Computed values

PbSi5Ge5C (space group Cm) / PBEsol / mean distance between the lead site and the 2 closest atoms 2.379 Å